Task: estimate the r2SCAN with HSE06 band edges result for substitutional Cl on the O site in α-BaHf(PO₄)₂ (4i site at (0.31, 0, 0.9)).
Answer: E_ZPL (hole capture, initial charge -1) 3.91 eV, reorganization energy for hole capture by the q = -1 defect 2.06 eV, average phonon energy ⟨ħω⟩ for hole trapping at a defect of charge -1 57 meV, lower-bound estimate of the Huang–Rhys parameter S for hole trapping in charge state -1 35.9, ΔEb (classical, nonradiative hole capture, q = -1) 0.42 eV and emission peak energy for radiative hole capture in charge state -1 1.85 eV

Q: What does r2SCAN with HSE06 band edges give for substitutional Al on the Ti site in TiGe₂O₆ (C2/c)?
A: The zero-phonon line for electron capture in charge state 0 is 3.42 eV, the relaxation energy for electron capture in charge state 0 is 1.24 eV, the mean phonon energy Eph for capture of an electron by the 0 charge state is 62 meV, the lower limit of the Huang-Rhys parameter for electron capture at q = 0 is 20.0, the classical electron capture barrier for charge state 0 is 0.96 eV and the free-to-bound emission peak (radiative electron capture, initial q = 0) is 2.18 eV.

Q: What does r2SCAN with HSE06 band edges give for substitutional Ni on the Be site in Be₂TeSe (I4̄2d)?
A: The E_ZPL (hole capture, initial charge -1) is 1.73 eV, the reorganization energy for hole capture by the q = -1 defect is 0.18 eV, the average phonon energy ⟨ħω⟩ for hole trapping at a defect of charge -1 is 46 meV, the lower-bound estimate of the Huang–Rhys parameter S for hole trapping in charge state -1 is 3.9, the ΔEb (classical, nonradiative hole capture, q = -1) is 3.31 eV and the emission peak energy for radiative hole capture in charge state -1 is 1.55 eV.

Q: What does r2SCAN+rVV10 with HSE06 band edges give for a Sb-on-Al antisite defect in AlSb (F4̄3m)?
A: The E_ZPL (hole capture, initial charge 0) is 0.90 eV, the reorganization energy for hole capture by the q = 0 defect is 0.12 eV, the average phonon energy ⟨ħω⟩ for hole trapping at a defect of charge 0 is 29 meV, the ΔEb (classical, nonradiative hole capture, q = 0) is 1.32 eV, the emission peak energy for radiative hole capture in charge state 0 is 0.79 eV and the PL band width W(300 K) for hole capture by the 0 state is 0.19 eV.